First-principles data

According to r²SCAN, a dilute Sc dopant in monoclinic Hf2CoSi2 (hafnium cobalt silicide) (space group C2/m) has a scandium heat of solution of -1.38 eV, an E_sol(Sc) at the solubility limit of -0.07 eV and a change in supercell volume due to one Sc atom of 0.9 Å^3.

At the HSE06 level, tetragonal Ca4SnS5 (calcium tin sulfide) (space group I4/mmm) shows a calculated energy gap of 0.7 eV.

At the HSE06, as a correction to r2SCAN+rVV10 level, the (01-12) surface of delafossite CuTaN2 (space group R-3m) (remark: the crystal distorts in a learned potential) shows a HSE06 ionization potential of 5.59 eV and an electron affinity χ calculated with HSE06 of 4.07 eV.

According to r²SCAN, a (03-2)-oriented surface of triclinic Ti7Ta8WC16 (titanium tantalum tungsten carbide) (space group P-1) has a work function φ of 3.6 eV.